Computed values

monoclinic ordered Ga₀.₅Al₀.₃₇₅In₀.₁₂₅As₀.₇₅Sb₀.₂₅ [Cm, no. 8] (-1.2% [100] uniaxial strain) was studied in DFT-PBEsol, where its E_strain equals 1.101 meV/atom and its uniaxial stress σ (positive in tension) equals -1.130 GPa.
Within MACE-MPA-0 (machine-learned potential), TiMo3 [Fm-3m] (+2% biaxial strain in the (111) plane) is found to have an E_strain of 10.40 meV/atom and an average of the two in-plane principal stresses (tension taken as positive) of 5.337 GPa.
Within CHGNet 0.3.0 (machine-learned potential), alpha-Sr₂VO₄ [I4/mmm, no. 139] ((001)-plane biaxial strain: -1.5%) is found to have an E_strain of 2.938 meV/atom and an average of the two in-plane principal stresses (tension taken as positive) of -2.592 GPa.
Within MACE-MPA-0 (machine-learned potential), IrMn7 [Fm-3m] (+1% uniaxial strain along [001], other dimensions held) is found to have an E_strain of 0.755 meV/atom and a uniaxial stress σ (positive in tension) of 2.055 GPa.
monoclinic In₂Al₄PSb₅ [Cm, no. 8] ((001)-plane biaxial strain: -3.6%) was studied in MACE-MPA-0 (machine-learned potential), where its E_strain equals 26.73 meV/atom and its average of the two in-plane principal stresses (tension taken as positive) equals -4.080 GPa.
wolframite-type MgWO4 [P2/c] (+1% biaxial strain in the (001) plane, other dimensions held) was studied in DFT-r2SCAN, where its E_strain equals 1.902 meV/atom and its average of the two in-plane principal stresses (tension taken as positive) equals 3.215 GPa.
Within DFT-PBEsol, Fe4NiGa2 [R-3m] (+1.5% biaxial strain in the (0001) plane) (remark: doubtful) is found to have an E_strain of 6.813 meV/atom.
Within PET-MAD-S 1.6 (machine-learned potential), orthorhombic W₂Ru₅Ni [Amm2, no. 38] (ε_biax = +2% in the (001) plane, all other strains zero) is found to have an E_strain of 20.47 meV/atom and an average of the two in-plane principal stresses (tension taken as positive) of 11.55 GPa.
rhombohedral Ta₇Pt₆ [R3̄m, no. 166] (-1% [112̄0] uniaxial strain) was studied in EAM (force field), where its E_strain equals 0.768 meV/atom and its uniaxial stress σ (positive in tension) equals -1.404 GPa.
trigonal Ga₂Al₄AsBi₅ [P3m1, no. 156] ((112̄0)-plane biaxial strain: -2%) was studied in MACE-MPA-0 (machine-learned potential), where its E_strain equals 6.070 meV/atom and its average of the two in-plane principal stresses (tension taken as positive) equals -1.568 GPa.
tetragonal RuAl₂ [I4/mmm, no. 139] ((100)-plane biaxial strain: +0.75%) was studied in DFT-PBEsol, where its E_strain equals 1.509 meV/atom and its average of the two in-plane principal stresses (tension taken as positive) equals 2.442 GPa.
Cu4ScInAl2S4Se4 [C2] (+1% biaxial strain in the (100) plane) was studied in CHGNet 0.3.0 (machine-learned potential), where its E_strain equals 0.660 meV/atom and its average of the two in-plane principal stresses (tension taken as positive) equals 0.538 GPa.